Computed values

With ωB97M-V//ωB97X-D3(BJ), we obtain for the gas-phase dissociation Bi(OtBu)3⁺ → Bi(OtBu)2 + OtBu⁺ (rearranged) (remark: not checked against measurements) a dissociation energy at 0 K of 0.40 eV. With ωB97M-V//ωB97X-D3(BJ), we obtain for the InCl(AsH$_{3}$)⁺ + Cl dissociation pathway of isolated InCl$_{2}$(AsH$_{3}$)⁺ (remark: not checked against measurements) a dissociation energy at 0 K of 3.42 eV. Calculations on the gas-phase dissociation Ni(MeCp)2⁻ → Ni(MeCp)⁻ + MeCp with ωB97M-V//ωB97X-D3(BJ) (remark: not checked against measurements; a ground state's spin is unsure) yield a dissociation energy at 0 K of 3.38 eV. Calculations on the gas-phase dissociation AuMe(PF3)⁺ → AuMe⁺ + PF3 with ωB97M-V//ωB97X-D3(BJ) (remark: not checked against measurements) yield a dissociation energy at 0 K of 1.65 eV. With ωB97M-V//ωB97X-D3(BJ), we obtain for the gas-phase dissociation As2H4⁻ → AsH2⁻ + AsH2 (parent molecule: diarsane) (remark: not checked against measurements) a dissociation energy at 0 K of 0.83 eV. With ωB97M-V//ωB97X-D3(BJ), we obtain for the breakup of free CoCl$_{2}$(C$_{2}$H$_{4}$)⁺ into the C$_{2}$H$_{4}$⁺ fragment ion and its neutral partner CoCl$_{2}$ (remark: not checked against measurements; a ground state's spin is unsure) a dissociation energy at 0 K of 1.20 eV. Calculations on the gas-phase dissociation Si(iBu)F3⁺ → SiF3 + iBu⁺ (rearranged) with ωB97M-V//ωB97X-D3(BJ) (remark: not checked against measurements) yield a dissociation energy at 0 K of 0.29 eV. Calculations on the dissociation of FeCl$_{2}$⁻ into FeCl and Cl⁻ in the gas phase with ωB97M-V//ωB97X-D3(BJ) (remark: not checked against measurements; a ground state's spin is unsure) yield a dissociation energy at 0 K of 3.35 eV. Calculations on the gas-phase dissociation AlCl2(StBu)⁺ → AlCl2⁺ + StBu with ωB97M-V//ωB97X-D3(BJ) (remark: not checked against measurements) yield a dissociation energy at 0 K of 2.71 eV. Calculations on the SiFClI⁺ + I dissociation pathway of isolated SiFClI$_{2}$⁺ with ωB97M-V//ωB97X-D3(BJ) (remark: not checked against measurements) yield a dissociation energy at 0 K of 1.20 eV. With ωB97M-V//ωB97X-D3(BJ), we obtain for the SiHCl$_{2}$⁺ + Cl dissociation pathway of isolated SiHCl$_{3}$⁺ (remark: not checked against measurements) a dissociation energy at 0 K of 1.17 eV. With ωB97M-V//ωB97X-D3(BJ), we obtain for the gas-phase dissociation SnH2Me⁻ → SnHMe + H⁻ (remark: not checked against measurements) a dissociation energy at 0 K of 2.95 eV. With ωB97M-V//ωB97X-D3(BJ), we obtain for the reaction SiBr$_{2}$I⁺(g) → SiBr$_{2}$(g) + I⁺(g) (remark: not checked against measurements) a dissociation energy at 0 K of 4.15 eV. Calculations on the gas-phase dissociation MoO2Cl2(py)⁻ → MoOCl2(py)⁻ + O (py: pyridine) with ωB97M-V//ωB97X-D3(BJ) (remark: not checked against measurements; spin-contaminated) yield a dissociation energy at 0 K of 6.03 eV. With ωB97M-V//ωB97X-D3(BJ), we obtain for the gas-phase dissociation GeClBr3⁻ → GeBr3 + Cl⁻ (remark: not checked against measurements) a dissociation energy at 0 K of 2.28 eV. With ωB97M-V//ωB97X-D3(BJ), we obtain for the gas-phase dissociation SeH(NH2)⁻ (in loosely held pieces) → SeH + NH2⁻ (remark: not checked against measurements) a dissociation energy at 0 K of 1.79 eV.